Simulation summary

PBE run on WMoO₆ in P2₁/m, uniaxial strain ε = +3% along [001] finished: first-shell O bond distance (max.) = 1.916 Å, avg. transverse strain ε_T = -0.520 %
PBEsol run on perovskite TiFeO₃ (remark: not the ground state) finished: first-shell O bond distance (max.) = 2.058 Å
PBEsol run on thenardite (Na2SO4) in Fddd, +4.5% biaxial strain in the (001) plane finished: first-shell O bond distance (max.) = 1.497 Å, (001) out-of-plane strain = -1.865 %
PBE run on SiO2 in Pna21, +3% uniaxial strain along [001] finished: first-shell O bond distance (max.) = 1.626 Å, avg. transverse strain ε_T = -0.152 %
PBE run on Hf₃ZrO₈ in Amm2, uniaxial strain ε = -0.5% along [001] finished: first-shell O bond distance (max.) = 2.081 Å, avg. transverse strain ε_T = 0.049 %
PBE run on ScSn₂BiO₆ in Imm2, under biaxial strain of -4.5% in the (001) plane finished: first-shell O bond distance (max.) = 2.232 Å, (001) out-of-plane strain = 10.16 %
PBEsol run on mullite-type Bi₂Al₄O₉, under biaxial strain of -1% in the (001) plane finished: first-shell O bond distance (max.) = 2.168 Å, (001) out-of-plane strain = 0.564 %
PBEsol run on Mn₂OS in P2₁/m, under biaxial strain of -1.6% in the (100) plane finished: first-shell O bond distance (max.) = 2.160 Å, (100) out-of-plane strain = 1.469 %
r²SCAN run on TiCu₃O₄ in P2/m, at 1.5 GPa finished: first-shell O bond distance (max.) = 2.015 Å, volume strain ε_V = -1.167 %
PBE run on Zr₃TiO₈ in Amm2, uniaxial strain ε = -1.5% along [100] finished: first-shell O bond distance (max.) = 2.100 Å, avg. transverse strain ε_T = 0.610 %
PBE run on aluminium tantalate in Cmc2₁, uniaxial strain ε = +3% along [001] finished: first-shell O bond distance (max.) = 2.008 Å, avg. transverse strain ε_T = -0.657 %
PBE run on m-zirconium dioxide, under biaxial strain of -1% in the (010) plane finished: first-shell O bond distance (max.) = 2.282 Å, (010) out-of-plane strain = 0.831 %
PBE run on Cr3SiO8 in Pmmm, +2.4% uniaxial strain along [001] finished: first-shell O bond distance (max.) = 2.036 Å, avg. transverse strain ε_T = -0.245 %
PBE run on SrCuO2 in Cmcm, -0.5% biaxial strain in the (001) plane finished: first-shell O bond distance (max.) = 2.003 Å
PBEsol run on TiGeO₄ in Cmmm, under biaxial strain of +0.5% in the (010) plane finished: first-shell O bond distance (max.) = 1.985 Å, (010) out-of-plane strain = -0.135 %
PBEsol run on HfVTi2O8 in Cmmm, -0.8% uniaxial strain along [100] finished: first-shell O bond distance (max.) = 2.060 Å, avg. transverse strain ε_T = 0.119 %
PBEsol run on In₂GeSiO₇ in Cm, under biaxial strain of +2% in the (010) plane finished: first-shell O bond distance (max.) = 1.763 Å, (010) out-of-plane strain = -2.301 %
PBEsol run on HfSnO₄ in Cmmm, under biaxial strain of -1.5% in the (001) plane finished: first-shell O bond distance (max.) = 2.077 Å, (001) out-of-plane strain = 1.047 %
PBEsol run on ferroelectric orthorhombic hafnia, under biaxial strain of +1.5% in the (001) plane (remark: doubtful) finished: first-shell O bond distance (max.) = 2.263 Å
r²SCAN run on TiV₃O₈ in P2/m, under biaxial strain of -0.5% in the (001) plane finished: first-shell O bond distance (max.) = 2.005 Å, (001) out-of-plane strain = 0.598 %
PBE run on Na₂PtO₂ in Immm, uniaxial strain ε = +0.5% along [001] finished: first-shell O bond distance (max.) = 2.069 Å, avg. transverse strain ε_T = -0.106 %
PBE run on SnGe3O8 in C2/m, -1% biaxial strain in the (001) plane finished: first-shell O bond distance (max.) = 2.082 Å, (001) out-of-plane strain = 1.158 %
PBE run on TiWO₅ in Amm2, under biaxial strain of -0.75% in the (100) plane finished: first-shell O bond distance (max.) = 2.018 Å, (100) out-of-plane strain = 0.092 %
PBE run on yttrium scandate in P2/m, under biaxial strain of +1% in the (001) plane finished: first-shell O bond distance (max.) = 2.897 Å, (001) out-of-plane strain = -1.014 %
PBEsol run on BaSrPb2O6 in Imm2 finished: first-shell O bond distance (max.) = 2.194 Å
PBEsol run on HInO₂ in Pmn2₁, uniaxial strain ε = -1.5% along [001] finished: first-shell O bond distance (max.) = 1.399 Å, avg. transverse strain ε_T = 0.475 %
PBEsol run on NaH₂OCl in Cmcm, at 4.5 GPa finished: first-shell O bond distance (max.) = 0.995 Å, volume strain ε_V = -13.38 %
PBE run on Ta2O5 in Cmmm, +2% uniaxial strain along [010] finished: first-shell O bond distance (max.) = 2.277 Å, avg. transverse strain ε_T = -0.558 %
r²SCAN run on K₄PbO₄ in P-1, at 1.5 GPa finished: first-shell O bond distance (max.) = 2.087 Å, volume strain ε_V = -3.914 %
r2SCAN+D3(BJ) run on MnC₂O₆ in P2₁/c, under biaxial strain of -1.2% in the (001) plane finished: first-shell O bond distance (max.) = 1.299 Å, (001) out-of-plane strain = 1.013 %
PBEsol run on OsSnO in Pmn2₁, under biaxial strain of +1.2% in the (001) plane finished: first-shell O bond distance (max.) = 2.241 Å
PBEsol run on monoclinic InGaO3 in C2/m, -3% biaxial strain in the (001) plane finished: first-shell O bond distance (max.) = 1.864 Å, (001) out-of-plane strain = 2.390 %